Simulation summary

Formula; Case; Theory; Remark; Smallest Sn-Se separation for Sn atoms having 5 neighbors [Å]; Largest Sn–Se interatomic distance for Sn with 5 neighbours [Å]
two-dimensional SnSe monolayer with the SnS-type lattice; uniform polarization reversal at fixed lattice, at the transition state; r2SCAN+rVV10; not checked against measurements; 2.68; 3.28